First-principles data

- InGaZnO4 (amorphous, quench rate = 3 K/ps), O atom (bonded to 3 Ga; 3.96 Å from the defect) at interstitial H (charge -1; as a hydroxyl; nearest metals Ga at 2.6 Å, Ga at 2.6 Å, Zn at 3.1 Å, Zn at 3.1 Å and Zn at 3.2 Å): r2SCAN (remark: such values missed their lab check; a learned potential made the glass; metals trap two of the electrons, and in HSE06 such forms are almost never as stable as charge +1; includes a lasting rearrangement of the glass) electric quadrupole coupling constant C_Q of the O-17 nucleus 6.25 MHz, asymmetry ηQ of the quadrupole coupling tensor 0.12